First-principles data

r2SCAN predicts that the substitutional-interstitial Mn-O pair (Mn on the Rh site) in rhodium metal in Fm-3m (108-site supercell, pair separation 4.19 Å, 1 common host neighbor, O coordinated by 4 Rh) has a change in relaxation volume upon pair formation of -0.3 Å3, a greatest distance moved by a host atom of 0.30 Å, a Mn Bader charge of 0.88 e, a minimum Mn-Rh distance of 2.52 Å, a Mn off-site displacement of 0.07 Å and an O Bader charge of -0.85 e.

r2SCAN gives the Ti-Cl pair (Ti on Mo's site and Cl on Mo's site) in Mo in Im-3m (108-site supercell, 2.60 Å apart, on lattice sites 3.15 Å apart, sharing 4 host neighbours) a change in relaxation volume upon pair formation of 0.8 Å3, a greatest distance moved by a host atom of 0.05 Å, a Ti Bader charge of 1.18 e, a minimum Ti-Mo distance of 2.72 Å, a Ti off-site displacement of 0.04 Å and a Cl Bader charge of -0.83 e.

r2SCAN predicts that the C-H interstitial pair in ruthenium metal in P6_3/mmc (supercell of 96 sites, pair distance 3.49 Å, 1 shared host neighbour, C with 6 and H with 6 neighbouring Ru) has a change in relaxation volume upon pair formation of 0.0 Å3, a greatest distance moved by a host atom of 0.12 Å, a C Bader charge of -0.84 e, a minimum C-Ru distance of 1.99 Å, a H Bader charge of -0.20 e and a minimum H-Ru distance of 1.91 Å.

r2SCAN predicts that the substitutional-interstitial Co-C pair (Co on the Cu site) in copper in Fm-3m (separated by 3.11 Å, 3 host atoms adjacent to both, 6 Cu around C, 108-site supercell) has a change in relaxation volume upon pair formation of -0.1 Å3, a greatest distance moved by a host atom of 0.13 Å, a Co Bader charge of 0.22 e, a minimum Co-Cu distance of 2.52 Å, a Co off-site displacement of 0.03 Å and a C Bader charge of -0.93 e.